Simulation summary

We ran HSE06-D3//r2SCAN+rVV10 on AlMe3 adsorbed on fluorinated MgO(111), with 13.1 bridging F per nm² (coverage 1.09 per nm², intact) (remark: not checked against measurements; counts from the monomer, though the vapour can be largely dimers) and found that its adsorption energy (negative if bound) is -0.64 eV.